DFT results

Calculations on HgN4H8Cl2 [C2/m] with hybrid DFT (HSE06) yield a theoretical band gap of 4.43 eV.
Calculations on Sr2Zn2GeSn [P-6m2] with PBEsol+SOC yield a density of states within about 0.2 eV of the Fermi level of 0.288 states/eV per atom.
Calculations on NiPt2Si [Fmmm] with DFT (r2SCAN) (remark: doubtful: the average over energy may be far from the value at the Fermi level itself, and can even change the other way) yield a density of states within about 0.2 eV of the Fermi level of 0.353 states/eV per atom.
Calculations on SrMg2Hg2 [I4/mmm] (+0.8% biaxial strain in the (100) plane) with hybrid DFT (HSE06) (remark: doubtful: the k-mesh, or the interpolation on it, may be too coarse) yield an energy relative to the unstrained cell of 0.790 meV/atom and a mean in-plane stress, positive in tension of 0.594 GPa.
With DFT (PBEsol), we obtain for NbY6Se12 [R-3] a density of states within about 0.4 eV of the Fermi level of 0.455 states/eV per atom.
Calculations on C10H4Br4N2 [Cc] (at 4 GPa) with PET-MAD-S 1.6+D3(BJ) (machine-learned potential) (remark: without LO-TO splitting) yield a highest zone-center phonon frequency of 3267 cm⁻¹.
Calculations on Ti2Hf3Se9Te [P3m1] (at 3 GPa) with DFT-LDA yield a density of states within about 0.4 eV of the Fermi level of 0.299 states/eV per atom.
With r2SCAN-L, we obtain for beta-niobium subcarbide a density of states within about 0.2 eV of the Fermi level of 0.433 states/eV per atom.
Calculations on Pd2AgY3Si2Ge [Amm2] (+3% uniaxial strain along [100]) with OFR2 yield a density of states within about 0.2 eV of the Fermi level of 0.566 states/eV per atom.
With hybrid DFT (HSE06), we obtain for Hg3MgS2Se2 [R-3m] a density of states within about 0.2 eV of the Fermi level of 0.247 states/eV per atom.
Calculations on Ca2Sr2Sb2Se [I4/mmm] (at 1 GPa) with PBEsol0 yield a theoretical band gap of 1.87 eV.
Calculations on ScPS4 [P-1] (-1.5% biaxial strain in the (001) plane) with rev-vdW-DF2 yield a hole mass (harmonic mean over directions) of 1.218 m_e, an energy relative to the unstrained cell of 2.729 meV/atom and a mean in-plane stress, positive in tension of -1.275 GPa.